First-principles data

When orthorhombic Mg₂O₄SnZn in Pmm2 is calculated with HSE, the calculated band gap is 1.7 eV.
When orthorhombic Br₅CsMgRb₂ in Immm ((100) plane strained biaxially by +0.75%) is calculated with GGA-PBEsol, the strain-induced change in total energy is 0.460 meV/atom and the ⟨σ∥⟩ (tension positive) is 0.267 GPa.
We ran GGA-PBEsol on cubic Ba₂Se₆TiZr in Fm-3m (remark: without LO-TO splitting) and found that its highest Γ-point phonon frequency is 271 cm⁻¹.
We ran PBEsol+SOC on cubic Co₂MnPb in Fm-3m and found that its net magnetic moment μ is 1.3 μ_B/atom.
When orthorhombic La₂NNi₂O₃ in Fmmm is calculated with GAM (remark: doubtful: it includes the strain energy of another functional's geometry), the E_f is -1.4 eV/atom.
When trigonal CoCu₂Ni₃ in P3m1 is calculated with GGA-PBEsol, the E_f is 0.0 eV/atom.
We ran rev-vdW-DF2 on monoclinic GeH₂Se in Cm and found that its volume is 22 Å3/atom.
When orthorhombic Al₂As₄BIn in Amm2 is calculated with LAK, the conduction-band effective mass is 0.19 m₀.
We ran MACE-MPA-0 (machine-learned potential) on tetragonal GaLi₂ScSe₄ in I-4 and found that its C44 is 18.31 GPa, its Poisson's ratio νH in the Hill approximation is 0.306, its aggregate compressional wave velocity VP is 3.585 km s⁻¹, its shear sound speed (polycrystalline) is 1.894 km s⁻¹ and its θD from the mean sound velocity is 213.5 K.
When cubic CrMoV₂ in Fm-3m is calculated with LDA (remark: without LO-TO splitting), the highest Γ-point phonon frequency is 314 cm⁻¹.
When CaTi2O4 in Cmcm is calculated with GFN1-xTB (tight binding), the electronic DOS in a window of about ±0.4 eV centered on the Fermi energy is 0.847 states/eV per atom.
When YAgCuSi2 in I-4m2 is calculated with PET-OMAD-S (machine-learned potential), the G_Hill is 57.74 GPa, the Hill Young's modulus EH is 147.5 GPa, the C11 is 176.3 GPa, the C12 is 62.19 GPa, the C13 is 82.06 GPa and the C33 is 190.6 GPa.